DFT results

compound; symmetry; system; theory; remark; result
cubic platinum (Pt); No. 225; vacancy-trapped helium, He coordinated by 12 Pt, vacancy formation energy included, referenced to He gas; DFT-r2SCAN; "not checked against measurements; run without spin, though r2SCAN would give the crystal moments"; "solution energy (without zero-point energy) 1.81 eV; solution energy (with zero-point energy) 1.90 eV"
amorphous phase of In-Ga-Zn-O with 2:3:1 cation stoichiometry; -; O atom (bonded to 1 In and 2 Ga at 1.83 to 2.11 Å), quenched sample no. 6, free of defects; r²SCAN with semicore states; "such values missed their lab check; a learned potential made the glass"; quadrupole coupling C_Q of ¹⁷O 4.97 MHz
Ge on Ni's site in amorphous Ni55W45; -; mean over sites; RPBE on r²SCAN geometries; "not checked against measurements; a learned potential made the glass"; substitution energy (against bulk Ge and bulk Ni) -0.21 eV
rhombohedral indium gallium zinc oxide (ZnInGaO4); No. 160; Na dopant on an In site, ordered cell, neutral defect; DFT-HSE06; -; "distance from Na to O (the 2 nearest O) 2.19 Å; stretching force constant between Na and O (the 2 nearest O) 3.3 eV/Å²; distance from Na to O (the 3rd to 4th nearest O) 2.25 Å; stretching force constant between Na and O (the 3rd to 4th nearest O) 2.2 eV/Å²; distance from Na to O (the 5th nearest O) 2.35 Å; stretching force constant between Na and O (the 5th nearest O) 1.0 eV/Å²"